Task: estimate the r2SCAN result for intermetallic SrNiAuGa (No. 160).
Answer: theoretical density 7.941 g cm⁻³, average nearest-neighbor distance 2.660 Å, a 4.321 Å, unit-cell edge length c 16.02 Å and mean Au-site bond distance (CN = 6) 2.620 Å